First-principles data

wurtzite Si0.5Ge0.5
functional: AM05
calculated lowest direct band-gap energy E_dir: 0.409 eV

ZrSnS3Se (P3m1)
functional: HSE06@PBE
calculated lowest direct band-gap energy E_dir: 2.131 eV

SnHgS2 (R3m)
functional: HSE06@PBE
calculated lowest direct band-gap energy E_dir: 1.691 eV

HgMg3S3Se (P3m1)
functional: PBE0@PBE
calculated lowest direct band-gap energy E_dir: 2.334 eV

Pb2TiSnO6 (P4mm)
functional: PBE0
calculated lowest direct band-gap energy E_dir: 4.059 eV

Ba2SnTiO6 (Amm2)
functional: PBE0
calculated lowest direct band-gap energy E_dir: 4.933 eV

ZnSnO2 (Pm), on the lattice of CdSnO2
functional: HSE06@PBE
calculated lowest direct band-gap energy E_dir: 2.042 eV

Li6SbBi (R-3m), +1% (0001) biaxial strain
functional: HSE06@PBE
calculated lowest direct band-gap energy E_dir: 1.656 eV